GGA-PBE predicts that Li5AlGe2 [Pmmn] has a magnetic moment per atom of 0.00 μB/atom.
As measured, MnO (Fm-3m) has a density of 5.4 g/cm³ (given as specific gravity). r2SCAN+U predicts that manganese monoxide [Cmc2₁, orthorhombic] has a density ρ of 4.46 g cm⁻³.
HSE06 predicts that W₂CuNdO₈ [P-1, triclinic] (remark: 4f levels left out) has a calculated band-gap energy of 2.65 eV.
r²SCAN predicts that nickel diphosphide [I4/mmm, tetragonal] has a magnetic moment per atom of 0.00 μB/atom.
r²SCAN predicts that TcBe₂N₃ [P6₃/mmc, hexagonal] has a calculated band-gap energy of 0.57 eV.
r2SCAN+U gives Fe₂Li₅O₈ [P2, monoclinic] an atomic volume of 8.7 Å3/atom.
r2SCAN+rVV10 gives AlNaGeSe₄ [I-4, tetragonal] a ΔE_f of -0.82 eV/atom.
RPBE gives Na3AsF6 [C2/m] (compare: mixture) a volume V from the Hammer–Hansen–Nørskov functional (RPBE) of 17.42 Å3/atom and a formation energy computed using the RPBE functional of -2.408 eV/atom.